Calculated properties

Calculations on SnSi2O6 in C2 (at 4 GPa) with DFT (LDA) yield a mean atomic volume of 12.1 Å^3/atom.

Calculations on Na2Si2Se5 in Cmcm ((100) in-plane biaxial strain of -1.5%) with DFT-PBEsol yield a mean atomic volume of 25.9 Å^3/atom.

Calculations on GdGa2AlO6 in R3 (+1.5% uniaxial strain along [0001]) with MACE-MPA-0 (machine-learned potential) yield a mean atomic volume of 10.8 Å^3/atom.

With SCAN, we obtain for Hg3ScC in Pm-3m a mean atomic volume of 20.1 Å^3/atom.

Calculations on TiZrBa2O6 in Fm-3m (under uniaxial strain of +1% in the [001] direction) with PET-OMAD-S (machine-learned potential) yield a mean atomic volume of 13.6 Å^3/atom.

Calculations on VTiNb2Se8 in C2/m with MACE-MPA-0 (machine-learned potential) yield a mean atomic volume of 21.4 Å^3/atom.

Calculations on WVN2 in P63/mmc with DFT-PBE yield a mean atomic volume of 9.4 Å^3/atom.

With DFT-PBEsol, we obtain for V2Se5 in I4/mmm a mean atomic volume of 33.4 Å^3/atom.